DFT results

Task: estimate the rev-vdW-DF2 result for AlH(CH2CHCH2)* on Al/Ir-terminated IrAl(110).
Answer: shortest interfacial Al–Ir bond, adsorbate Al to surface Ir 2.42 Å, shortest Al_ads–Al_surf distance 2.61 Å, shortest interfacial C–Ir bond, adsorbate C to surface Ir 2.19 Å, shortest interfacial H–Ir bond, adsorbate H to surface Ir 1.65 Å, intra-adsorbate Al–C bond length 2.04 Å and longest C–C bond in the adsorbed species 1.53 Å

Q: What does rev-vdW-DF2 give for AlH(1,1,1,5,5,5-hexafluoro-2,4-pentanedionate) on the Ir(111) surface (hfac: hexafluoroacetylacetonate) (remark: a bond is so stretched that an adsorbate may be little more than its pieces; some starts fell apart, so it may be short-lived)?
A: The shortest interfacial Al–Ir bond, adsorbate Al to surface Ir is 2.44 Å, the shortest interfacial H–Ir bond, adsorbate H to surface Ir is 1.64 Å, the shortest interfacial C–Ir bond, adsorbate C to surface Ir is 2.16 Å, the shortest interfacial O–Ir bond, adsorbate O to surface Ir is 2.13 Å, the longest aluminum-oxygen bond length in the adsorbate is 1.87 Å and the longest oxygen-carbon bond length in the adsorbate is 1.45 Å.